Cd₄Mn₂Se₃Te₃ in Pm, -1.2% biaxial strain in the (001) plane
functional: RPBE
magnetic moment: 0.83 μB per atom